Computed values

the gas-phase abstraction NbF5 + SiCl3 → NbF4 + SiCl3F; transition-state theory with Eckart tunneling on ωB97M-V//ωB97X-D3(BJ) (remark: not checked against measurements); log10 k_HPL at 100 °C (k in cm³/molecule/s): -16.3; log10 k_HPL at 200 °C (k in cm³/molecule/s): -16.1; log10 k_HPL at 300 °C (k in cm³/molecule/s): -15.9; log10 k_HPL at 400 °C (k in cm³/molecule/s): -15.7
gas-phase reaction Ru(cyclo[CHCHCHCHN])(EtCp) + Si(NH2)4 → Ru(NHSi(NH2)3)(EtCp) + cyclo[CHCHCHCHNH], second reactant: a molecular model of an amino group; surface modeled: silicon nitride; transition-state theory with Eckart tunneling on ωB97M-V//ωB97X-D3(BJ) (remark: not checked against measurements; another of the model's groups binds in the highest saddle, which may lie too low); log10 k_HPL at 100 °C (k in cm³/molecule/s): -29.0; log10 k_HPL at 200 °C (k in cm³/molecule/s): -26.2; log10 k_HPL at 300 °C (k in cm³/molecule/s): -24.3; log10 k_HPL at 400 °C (k in cm³/molecule/s): -23.0
gas-phase reaction CH3CH2OH + Si(CH3)(OSiH3)3 → CH4 + Si(OSiH3)3(OCH2CH3), second reactant: a molecular model of a methyl; surface modeled: a low-k organosilicate; transition-state theory with Eckart tunneling on PBE0-D3(BJ)//ωB97X-D3(BJ) (remark: not checked against measurements); log10 k_HPL at 100 °C (k in cm³/molecule/s): -37.7; log10 k_HPL at 200 °C (k in cm³/molecule/s): -33.2; log10 k_HPL at 300 °C (k in cm³/molecule/s): -30.2; log10 k_HPL at 400 °C (k in cm³/molecule/s): -28.0
the gas-phase reaction MoOF4 + SiH(OSiH3)3 → MoH(O)F3 + SiF(OSiH3)3, second reactant: a molecular model of a hydride; surface modeled: silica; transition-state theory with Eckart tunneling on PBE0-D3(BJ)//ωB97X-D3(BJ) (ωB97X-V for some structures) (remark: not checked against measurements; part of the path wasn't followed, so the barrier may be higher); log10 k_HPL at 100 °C (k in cm³/molecule/s): -24.3; log10 k_HPL at 200 °C (k in cm³/molecule/s): -22.5; log10 k_HPL at 300 °C (k in cm³/molecule/s): -21.2; log10 k_HPL at 400 °C (k in cm³/molecule/s): -20.3